{"formula": "layered perovskite NaLaTiO4", "xc": "PBEsol", "enthalpy of formation [eV atom⁻¹]": -3.04}